Simulation summary

r2SCAN meta-GGA predicts that the Al recoil in aluminum(III) oxide (corundum structure, bonded to 6 O, 190-atom cell at 0 K, kicked about 3° off [10-10], 37° from pointing at a bonded neighbour, on a line that passes 0.6 Å from the Al atom 2.7 Å ahead, one trajectory after a recoil of 88.7 eV) (remark: not checked against measurements) has a trajectory's peak potential energy above that of the defect-free crystal of 58.09 eV. RPBE on r²SCAN geometries gives the As recoil in gallium monoarsenide (space group F-43m) (bonded to 4 Ga, 144-atom cell at 0 K, kicked about 3° off [-1-1-1], 3° from pointing at a bonded neighbour, on a line that passes 0.1 Å from the Ga atom 2.5 Å ahead, one trajectory after a recoil of 10.9 eV) (remark: not checked against measurements) a trajectory's peak potential energy above that of the defect-free crystal of 7.67 eV. r²SCAN molecular dynamics gives the Si recoil in elemental silicon (space group Fd-3m) (bonded to 4 Si, 144-atom cell at 0 K, kicked about 3° off [-3-1-1], 57° from pointing at a bonded neighbour, on a line that passes 0.2 Å from the Si atom 4.5 Å ahead, one trajectory after a recoil of 22.6 eV) a potential energy relative to the perfect crystal at 36.27 fs of 11.19 eV, a potential energy relative to the perfect crystal at 54.68 fs of 12.25 eV and a potential energy relative to the perfect crystal at 81.8 fs of 17.78 eV. HSE06 on r²SCAN geometries predicts that the C recoil in carbon (space group Fd-3m) (bonded to 4 C, 184-atom cell at 0 K, kicked about 3° off [100], 52° from pointing at a bonded neighbour, on a line that passes 0.2 Å from the C atom 3.5 Å ahead, one trajectory after a recoil of 32.6 eV) (remark: not checked against measurements) has a trajectory's peak potential energy above that of the defect-free crystal of 30.63 eV. RPBE on r²SCAN geometries gives a recoiling C atom in SiC (space group F-43m) (bonded to 4 Si, 184-atom cell at 0 K, kicked about 3° off [111], 68° from pointing at a bonded neighbour, on a line that passes 1.6 Å from the Si atom 3.2 Å ahead, one trajectory after a recoil of 20.6 eV) (remark: not checked against measurements) a trajectory's peak potential energy above that of the defect-free crystal of 16.32 eV. r2SCAN meta-GGA predicts that the Ge recoil in germanium (space group Fd-3m) (bonded to 4 Ge, 144-atom cell at 0 K, kicked along [-1 -0.48 0.9], 16° from pointing at a bonded neighbour, on a line that passes 0.7 Å from the Ge atom 2.4 Å ahead, one trajectory after a recoil of 13.1 eV) (remark: not checked against measurements) has a trajectory's peak potential energy above that of the defect-free crystal of 11.43 eV. r²SCAN molecular dynamics gives the Ge recoil in SiGe (space group F-43m) (bonded to 4 Si, 144-atom cell at 0 K, kicked along [-0.2 -1 -0.57], 29° from pointing at a bonded neighbour, on a line that passes 1.2 Å from the Si atom 2.1 Å ahead, one trajectory after a recoil of 22.6 eV) a potential energy relative to the perfect crystal at 58.34 fs of 13.16 eV, a potential energy relative to the perfect crystal at 88.66 fs of 16.11 eV, a potential energy relative to the perfect crystal at 133.68 fs of 19.60 eV, a potential energy relative to the perfect crystal at 198.27 fs of 16.95 eV, a potential energy relative to the perfect crystal at 295.5 fs of 14.26 eV and a potential energy relative to the perfect crystal at 444.08 fs of 13.53 eV. r2SCAN meta-GGA gives a recoiling N atom in AlN (space group P63mc) (wurtzite structure, bonded to 4 Al, 192-atom cell at 0 K, kicked about 3° off [0001], 69° from pointing at a bonded neighbour, on a line that passes 0.2 Å from the Al atom 3.1 Å ahead, one trajectory after a recoil of 74 eV) (remark: not checked against measurements) a trajectory's peak potential energy above that of the defect-free crystal of 54.25 eV. HSE06 on r²SCAN geometries predicts that the O recoil in hafnium(IV) oxide (monoclinic baddeleyite structure, axes a < b < c, β = 99°, bonded to 4 Hf, 192-atom cell at 0 K, kicked about 3° off the line of one of its bonds, towards that neighbour, 3° from pointing at a bonded neighbour, 53° from the c axis, on a line that passes 0.1 Å from the Hf atom 2.1 Å ahead, one trajectory after a recoil of 35.7 eV) (remark: not checked against measurements; the pseudopotentials are a few % off in the closest collision) has a trajectory's peak potential energy above that of the defect-free crystal of 32.82 eV. HSE06 on r²SCAN geometries gives the N recoil in trisilicon tetranitride (β-Si3N4 structure, on a threefold axis, bonded to 3 Si, 182-atom cell at 0 K, kicked along [-0.17 -0.01 0.19 -1], 70° from pointing at a bonded neighbour, on a line that passes 1.2 Å from the N atom 3.8 Å ahead, one trajectory after a recoil of 15.7 eV) (remark: not checked against measurements) a trajectory's peak potential energy above that of the defect-free crystal of 13.63 eV. RPBE on r²SCAN geometries predicts that the Si recoil in silicon(IV) oxide (α-quartz structure, bonded to 4 O, 180-atom cell at 0 K, kicked along [-0.76 1 -0.24 0.7], 9° from pointing at a bonded neighbour, on a line that passes 0.2 Å from the O atom 1.6 Å ahead, one trajectory after a recoil of 29.7 eV) (remark: not checked against measurements) has a trajectory's peak potential energy above that of the defect-free crystal of 20.22 eV. r²SCAN molecular dynamics gives the O recoil in magnesium monoxide (space group Fm-3m) (bonded to 6 Mg, 184-atom cell at 0 K, kicked along [-0.24 -0.73 1], 37° from pointing at a bonded neighbour, on a line that passes 0.7 Å from the O atom 2.9 Å ahead, one trajectory after a recoil of 24.8 eV) a potential energy relative to the perfect crystal at 2.6 fs of 1.36 eV, a potential energy relative to the perfect crystal at 3.91 fs of 3.20 eV, a potential energy relative to the perfect crystal at 5.92 fs of 7.23 eV, a potential energy relative to the perfect crystal at 8.86 fs of 11.22 eV, a potential energy relative to the perfect crystal at 12.38 fs of 11.84 eV and a potential energy relative to the perfect crystal at 18.9 fs of 13.88 eV.